DFT results

PBE gives Zn substituting for Al (site 2 of 2) in Al2Ga4InSb7 in P1 (sublattice concentration 1/4) a substitutional energy of 0.41 eV.
LDA predicts that Ge substituting for In (site 2 of 3) in ordered In0.75Ga0.25Se in P3m1 (8.33% Ge doping) (remark: doubtful: the moment doesn't fit the electron count, so bands are partly filled on this k-mesh) has a net magnetic moment of the simulation cell (spin only) of 0.535 Bohr magnetons and a maximum site-projected spin moment of 0.105 Bohr magnetons.
LDA predicts that CeLaTeI2 in R3m has a magnetic moment per atom of 0.22 μB per atom.
PBE gives the (11-20) surface of ordered In0.6Al0.4P0.6As0.4 in R3m (8.3 Å thick layer) a valence band maximum below the vacuum level of 5.28 eV.